Calculations on Ni3 Pt1 Sc4 (space group R-3m, rhombohedral) with r2SCAN meta-GGA yield a CIE L* of 66, a colour parameter a* of 8, a CIELAB b* (+ yellow, − blue) of 1 and a CIE 1976 a,b chroma of 8.

Calculations on In1 Mo1 Zr2 (space group P4/mmm, tetragonal) with r2SCAN meta-GGA yield a CIE L* of 77, a colour parameter a* of 2, a CIELAB b* (+ yellow, − blue) of -6 and a CIE 1976 a,b chroma of 7.